Simulation summary

r2SCAN meta-GGA run on TiGaN [Pmmn, #59], spin-restricted finished: formation energy from the elements = -1.24 eV/atom
r2SCAN meta-GGA run on Sc3In2N5 [P-3m1] finished: formation energy from the elements = -1.27 eV/atom
r2SCAN meta-GGA run on SnAuTcTh2Te [R3m, #160] finished: formation energy from the elements = -0.62 eV/atom
r2SCAN meta-GGA run on AuRuO2 [Pmn21] finished: formation energy from the elements = -0.83 eV/atom
r2SCAN+U run on AgFeGeO4 [I-4] finished: formation energy from the elements = -1.40 eV/atom
GGA-PBEsol run on Pd4Ni2Te [P4/mmm, #123] finished: formation energy from the elements = -0.05 eV/atom
r2SCAN meta-GGA run on Ti3VN4 [Pm-3m] finished: formation energy from the elements = -1.79 eV/atom
r2SCAN meta-GGA run on NiBe3O5 [Cmc21, #36] finished: formation energy from the elements = -2.12 eV/atom